Simulation summary

Task: estimate the PET-OMAD-S (machine-learned potential) result for ScPb$_{2}$TaO$_{6}$ in #14 (at 6 GPa).
Answer: relative enthalpy ΔH vs. the Fm$\bar{3}$m polymorph -22.69 meV atom⁻¹